Simulation summary

Compound; Space group; Functional; Result; experiment
CsMgP; P4/nmm; hybrid DFT (HSE06); calculated smallest direct gap 2.02 eV; -
cubic Br1 I3 Rb4; Pm-3m; hybrid DFT (HSE06); calculated smallest direct gap 5.01 eV; -
orthorhombic Ag1 F1 O2 Ti1; Pnma; hybrid DFT (HSE06); calculated smallest direct gap 2.62 eV; -
BaSO4; Fm-3m; hybrid DFT (HSE06); "calculated smallest direct gap 5.09 eV; crystal density 3.63 g cm⁻³; E_hull (compound itself excluded from the hull) 295 meV per atom"; BaSO4 (barite, Pnma): density 4.45 g/cm³ (powder, natural)